First-principles data

At the r²SCAN level, a (101)-oriented surface of Ni3Si (nickel silicide) (I-4, no. 82) (nonmagnetic calculation) shows a specific surface energy of 2.15 J/m^2.